First-principles data

Formula; Space group; Method; Formation energy from the elements [eV atom⁻¹]
InGa4PAs4; Cm; HSE; -0.44